DFT-r2SCAN predicts that tetragonal CrNi3Ti4 [P4/mmm] (remark: doubtful: it includes the strain energy of another functional's geometry) has an E_form of -0.23 eV/atom.